1. InAlSc2O6 (space group P21/c, No. 14): HSE06 (remark: doubtful: the cell and its end members may not have kept one structure) mixing energy relative to ScAlO3 and ScInO3 in the Pnma structure 23.29 meV/atom